Calculated properties

Compound & System & Theory & Remark & Thermochemical onset at 0 K [eV] \\
\hline
gas-phase dissociative ionization e⁻ + MoO(NMe2) → MoO⁺ + NMe2 + 2 e⁻ & - & ωB97M-V//ωB97X-D3(BJ) & not checked against measurements; a ground state's spin is unsure & 11.10 \\
gas-phase ion-pair formation e⁻ + nPrCHO → CH2CH2CHO⁺ (much stretched) + CH3⁻ + e⁻ & parent molecule: butanal & PBE0-D3(BJ)//ωB97X-D3(BJ) & not checked against measurements; DFT may falsely share the charge between the ion's pieces & 11.99 \\
the gas-phase dissociative electron attachment e⁻ + SnMeI2 → SnMeI⁻ + I & - & r2SCAN-D4//ωB97X-D3(BJ) & not checked against measurements & 0.14 \\
the gas-phase dissociative ionization e⁻ + GeMeI3 → GeMeI2 + I⁺ + 2 e⁻ & - & B2GP-PLYP-D3(BJ)//ωB97X-D3(BJ) & not checked against measurements & 12.92 \\
the gas-phase dissociative electron attachment e⁻ + MoCp(CO)2 → MoCp(CO)⁻ + CO & - & r2SCAN-D4//ωB97X-D3(BJ) & not checked against measurements; a ground state's spin is unsure & 1.47 \\
gas-phase dissociative electron attachment e⁻ + TMDSO → (CH3)2SiHOSiH(CH2)CH3 + H⁻ & parent molecule: 1,1,3,3-tetramethyldisiloxane & CCSD(T)//ωB97X-D3(BJ) & not checked against measurements & 3.59 \\
the gas-phase dissociative ionization e⁻ + Cu(NHMe) → Cu + NHMe⁺ (rearranged) + 2 e⁻ & - & PBE0-D3(BJ)//ωB97X-D3(BJ) & not checked against measurements & 8.08 \\
gas-phase dissociative ionization e⁻ + WCl5(NHMe) → WCl4(NHMe) + Cl⁺ + 2 e⁻ & - & ωB97M-V//ωB97X-D3(BJ) & not checked against measurements & 14.79 \\
gas-phase ion-pair formation e⁻ + GaMe2(OH2) → GaMe(OH2)⁺ + CH3⁻ + e⁻ & - & ωB97M-V//ωB97X-D3(BJ) & not checked against measurements & 8.38 \\
the gas-phase dissociative ionization e⁻ + TaHCl4 → TaHCl3⁺ + Cl + 2 e⁻ & - & B2GP-PLYP-D3(BJ)//ωB97X-D3(BJ) & not checked against measurements & 11.31 \\
gas-phase dissociative electron attachment e⁻ + In(OiPr) → In⁻ + OiPr & - & PBE0-D3(BJ)//ωB97X-D3(BJ) & not checked against measurements; an atom's spin-orbit lowering may be too small & 2.95 \\
the gas-phase dissociative electron attachment e⁻ + TeCl(SMe) → TeCl + SMe⁻ & - & PBE0-D3(BJ)//ωB97X-D3(BJ) & not checked against measurements & 0.56 \\
gas-phase ion-pair formation e⁻ + Ta(NtBu)(NH2)2 → Ta(NH2)2⁻ + NtBu⁺ (rearranged) + e⁻ & - & B2GP-PLYP-D3(BJ)//ωB97X-D3(BJ) & not checked against measurements; spin-contaminated & 12.11 \\
gas-phase dissociative ionization e⁻ + Ir(acac)(chd) → Ir(acac) + chd⁺ + 2 e⁻ & acac: acetylacetonato, chd: 1,3-cyclohexadiene & PBE0-D3(BJ)//ωB97X-D3(BJ) & not checked against measurements & 12.16 \\
gas-phase ion-pair dissociation e⁻ + FeO(OH) → Fe(OH)⁺ + O⁻ + e⁻ & - & ωB97M-V//ωB97X-D3(BJ) & not checked against measurements; unsure, as CCSD(T) disagrees; a ground state's spin is unsure & 10.32 \\
the gas-phase dissociative electron attachment e⁻ + ZrCl3(StBu) → ZrCl3⁻ + StBu & - & r2SCAN-D4//ωB97X-D3(BJ) & not checked against measurements; a ground state's spin is unsure & 2.33 \\